Simulation summary

gaseous SnCl3(NH2) (name: amidotrichlorotin) was studied in ωB97X-D3(BJ), where its ∠(Cl–Sn–N)_max equals 115 °.
gaseous SnCl4(NCMe)⁺ (doublet, cation of: (acetonitrile)tetrachlorotin) was studied in ωB97X-D3(BJ), where its ∠(Cl–Sn–N)_max equals 156 °.